Crystal & Space group & Case & Theory & Result \\
\hline
CdAlAsSe & R3m & electrons & HSE06 + SOC & Seebeck coefficient at 600 K and a carrier concentration of 1e+18 cm⁻³ -318 uV/K; Seebeck coefficient at 600 K and a carrier concentration of 1e+19 cm⁻³ -141 uV/K; Seebeck coefficient at 600 K and a carrier concentration of 1e+20 cm⁻³ -44 uV/K \\
BaNb$_{2}$O$_{6}$ & Pbam & holes & r2SCAN + SOC & Seebeck coefficient at 600 K and a carrier concentration of 1e+18 cm⁻³ 762 uV/K; Seebeck coefficient at 600 K and a carrier concentration of 1e+19 cm⁻³ 564 uV/K; Seebeck coefficient at 600 K and a carrier concentration of 1e+20 cm⁻³ 367 uV/K; Seebeck coefficient at 600 K and a carrier concentration of 1e+21 cm⁻³ 178 uV/K \\
Sr$_{3}$Ga$_{2}$P$_{4}$ & C2/c & electrons & r2SCAN + SOC & Seebeck coefficient at 600 K and a carrier concentration of 1e+18 cm⁻³ -659 uV/K; Seebeck coefficient at 600 K and a carrier concentration of 1e+19 cm⁻³ -462 uV/K; Seebeck coefficient at 600 K and a carrier concentration of 1e+20 cm⁻³ -276 uV/K; Seebeck coefficient at 600 K and a carrier concentration of 1e+21 cm⁻³ -122 uV/K \\
Ca$_{4}$SnS$_{5}$ & I4 & electrons & HSE06 + SOC & Seebeck coefficient at 600 K and a carrier concentration of 1e+18 cm⁻³ -683 uV/K; Seebeck coefficient at 600 K and a carrier concentration of 1e+19 cm⁻³ -485 uV/K; Seebeck coefficient at 600 K and a carrier concentration of 1e+20 cm⁻³ -292 uV/K; Seebeck coefficient at 600 K and a carrier concentration of 1e+21 cm⁻³ -99 uV/K \\